DFT results

DFT-r2SCAN gives hexagonal Ho3Mn3Ga2Si (P-62m) (remark: without LO-TO splitting) a maximum zone-center phonon frequency (no LO-TO splitting) of 302 1/cm.
r²SCAN+rVV10 gives tetragonal CuMoTeO6 (P-42_1m) (remark: has imaginary modes; without LO-TO splitting) a maximum zone-center phonon frequency (no LO-TO splitting) of 968 1/cm.
DFT-r2SCAN predicts that tetragonal BaZn2Sn2O7 (I4/mmm) (remark: without LO-TO splitting) has a maximum zone-center phonon frequency (no LO-TO splitting) of 736 1/cm.
DFT-r2SCAN gives rhombohedral TlInS2 (R-3m) (remark: without LO-TO splitting) a maximum zone-center phonon frequency (no LO-TO splitting) of 279 1/cm.
r²SCAN+U gives tetragonal BaSr4Fe5O15 (P4/mmm) (remark: without LO-TO splitting) a maximum zone-center phonon frequency (no LO-TO splitting) of 536 1/cm.
DFT-r2SCAN gives triclinic Ca2P2O7·2H2O (P-1) (remark: without LO-TO splitting) a maximum zone-center phonon frequency (no LO-TO splitting) of 3495 1/cm.
DFT-r2SCAN predicts that monoclinic Ca3Al2P4 (C2/c) (remark: without LO-TO splitting) has a maximum zone-center phonon frequency (no LO-TO splitting) of 436 1/cm.
r²SCAN+U gives monoclinic Sr2V3O8(OH) (P2_1/m) (remark: has imaginary modes; without LO-TO splitting) a maximum zone-center phonon frequency (no LO-TO splitting) of 3130 1/cm.
DFT-r2SCAN predicts that tetragonal Pt5ZnP (P4/mmm) (remark: without LO-TO splitting) has a maximum zone-center phonon frequency (no LO-TO splitting) of 336 1/cm.
r²SCAN+U gives CsCoF3 (C2/m) (remark: without LO-TO splitting) a maximum zone-center phonon frequency (no LO-TO splitting) of 470 1/cm.
DFT-r2SCAN predicts that Mg3ZnO4 (P4/mmm) (remark: without LO-TO splitting) has a maximum zone-center phonon frequency (no LO-TO splitting) of 623 1/cm.
DFT-r2SCAN predicts that orthorhombic BaFe2OS2 (Pmmn) (remark: without LO-TO splitting) has a maximum zone-center phonon frequency (no LO-TO splitting) of 655 1/cm.
r²SCAN+rVV10 predicts that K4Re2OCl10 (I4/mmm) (remark: without LO-TO splitting) has a maximum zone-center phonon frequency (no LO-TO splitting) of 872 1/cm.
DFT-r2SCAN gives triclinic Ba2ZnSc(BO3)3 (P-1) (remark: without LO-TO splitting) a maximum zone-center phonon frequency (no LO-TO splitting) of 1343 1/cm.
r²SCAN+U gives tetragonal BiNiIrO6 (P4_2nm) (remark: without LO-TO splitting) a maximum zone-center phonon frequency (no LO-TO splitting) of 719 1/cm.
r²SCAN+rVV10 predicts that orthorhombic Sr2CaTe3 (Immm) (remark: without LO-TO splitting) has a maximum zone-center phonon frequency (no LO-TO splitting) of 172 1/cm.
DFT-r2SCAN gives Zr2InN (P63/mmc) (remark: without LO-TO splitting) a maximum zone-center phonon frequency (no LO-TO splitting) of 507 1/cm.
r²SCAN+rVV10 predicts that rhombohedral ZnMnTeSe (R3m) (remark: without LO-TO splitting) has a maximum zone-center phonon frequency (no LO-TO splitting) of 217 1/cm.
r²SCAN+rVV10 predicts that cubic KBi2 (Fd-3m) (remark: without LO-TO splitting) has a maximum zone-center phonon frequency (no LO-TO splitting) of 100 1/cm.
DFT-r2SCAN predicts that monoclinic AgPtF6 (C2/c) (remark: has imaginary modes; without LO-TO splitting) has a maximum zone-center phonon frequency (no LO-TO splitting) of 590 1/cm.
DFT-r2SCAN predicts that SrSnSi3O9 (P-6c2) (remark: without LO-TO splitting) has a maximum zone-center phonon frequency (no LO-TO splitting) of 1120 1/cm.
DFT-r2SCAN predicts that YCu2O4 (I41/a) (remark: without LO-TO splitting) has a maximum zone-center phonon frequency (no LO-TO splitting) of 652 1/cm.
DFT-r2SCAN predicts that Ag2ZnSnS4 (I-42m) (remark: without LO-TO splitting) has a maximum zone-center phonon frequency (no LO-TO splitting) of 338 1/cm.
r²SCAN+U predicts that orthorhombic CsCoCl3·2H2O (Pcca) (remark: without LO-TO splitting) has a maximum zone-center phonon frequency (no LO-TO splitting) of 3544 1/cm.